DFT results

crystal & symmetry & system & method & remark & E_f [eV atom⁻¹] & observed \\
\hline
Cs2F12Ge2LiNa & C2, No. 5 & - & r2SCAN meta-GGA & - & -2.97 & - \\
ordered GaP0.4Sb0.6 & R3m, No. 160 & - & r2SCAN meta-GGA & - & -0.26 & - \\
SrIrZn2 & R-3m & - & HSE06 hybrid DFT & doubtful: it includes the strain energy of another functional's geometry & -0.30 & - \\
intermetallic Ca6Pt2Au & P-31m, No. 162 & - & OFR2 & doubtful: it includes the strain energy of another functional's geometry & -0.61 & - \\
intermetallic LaNiCuGa & R3m, No. 160 & - & DFT-LDA & doubtful: it includes the strain energy of another functional's geometry & -0.40 & - \\
NiSSe & P213, No. 198 & - & DFT-LDA & doubtful: it includes the strain energy of another functional's geometry & -0.34 & - \\
intermetallic TiNbMo & P3m1, No. 156 & - & r2SCAN meta-GGA & - & -0.08 & - \\
AsN4O4Sb3 & P1, No. 1 & - & DFT-LDA & doubtful: it includes the strain energy of another functional's geometry & -0.24 & - \\
AsCa2MgSb & Cmc21, No. 36 & - & r2SCAN+D3(BJ) & - & -1.18 & - \\
Mg2ZnSi & Amm2 & - & DFT (PBEsol) & - & -0.08 & - \\
titanium aluminum oxide TiAlO3 & Pnma, No. 62 & - & SCAN+rVV10 & doubtful: it includes the strain energy of another functional's geometry & -3.27 & - \\
SeSn2Te2 & R-3m, No. 166 & - & DFT-LDA & - & -0.25 & - \\
rock-salt AsIn & Fm-3m, No. 225 & - & r2SCAN+SOC & - & -0.16 & AsIn (F-43m): formation enthalpy = -58.6 kJ/mol (298 K) \\
Fe2GaIrRuTi2Zn & I212121, No. 24 & - & OFR2 & doubtful: it includes the strain energy of another functional's geometry & -0.43 & - \\
intermetallic Hf3Ta3Ir10 & P2/m, No. 10 & - & BEEF-vdW & doubtful: it includes the strain energy of another functional's geometry & -0.73 & - \\
Ga2InP2Sb & Cm, No. 8 & - & r2SCAN meta-GGA & - & -0.30 & - \\
Bi3GaS3Te3 & Pm, No. 6 & - & MACE-MPA-0 (machine-learned potential) & doubtful: it includes the strain energy of another functional's geometry & -0.32 & - \\
vanadium tantalum carbide VTaC2 & C2/m, No. 12 & - & TM & doubtful: it includes the strain energy of another functional's geometry & -0.60 & - \\
ordered Cs0.4Li0.6I & C2/m, No. 12 & - & PET-OMat-S (machine-learned potential) & - & -1.46 & - \\
Ir4Sb4TeS3 & R3 & - & r2SCAN meta-GGA & - & -0.53 & - \\
IrCo2Ni & P-6m2 & - & HSE06 hybrid DFT & doubtful: it includes the strain energy of another functional's geometry & -0.05 & - \\
intermetallic Ti4TaRu3Cu2 & R3m, No. 160 & - & r2SCAN+rVV10 & - & -0.43 & - \\
Bi3Ga2SbTe9 & Cm, No. 8 & sheet, 1L & optB88-vdW & doubtful: it includes the strain energy of another functional's geometry & -0.10 & - \\
Co2GeMoSi2Ti3 & Pm, No. 6 & - & HSE06 hybrid DFT & doubtful: it includes the strain energy of another functional's geometry & -0.61 & - \\
molybdenum rhenium sulfide MoReS4 & Pm, No. 6 & sheet, 1L & rVV10 & - & -0.61 & - \\
Hg7S2Se2Te4Zn & P1, No. 1 & - & DFT (PBEsol) & - & -0.18 & - \\
CGePb2 & R3m, No. 160 & - & PBEsol+D3(BJ) & doubtful: it includes the strain energy of another functional's geometry & 1.06 & - \\
monoclinic O2Zr & - & - & DFT (PBEsol) & - & -3.57 & formation enthalpy = -1097.5 kJ/mol (α, 298 K) \\
ordered Si0.25Ge0.75S & Cm, No. 8 & - & rVV10 & - & -0.36 & - \\
BaSr3Rh2H10 & Pmm2 & - & r2SCAN meta-GGA & - & -0.65 & - \\
Cs2CdGeSO3 & P1 & - & HSE06 hybrid DFT & - & -1.44 & - \\
Zr4C2NO & Cmmm & - & DFT-LDA & doubtful: it includes the strain energy of another functional's geometry & -1.81 & - \\